Calculated properties

slab model of the monoclinic HfO₂ (-111) surface (P21/c, free-standing, 5 cation layers), added O coverage of 1 per 44 Å² on each face, bound as peroxide
functional: r2SCAN+rVV10
remark: not checked against measurements
effective CN in cation plane 1, numbered from the surface inward and averaged over both faces: 6.2
effective CN in cation plane 2, numbered from the surface inward and averaged over both faces: 6.8
effective CN in cation plane 3, numbered from the surface inward and averaged over both faces: 6.7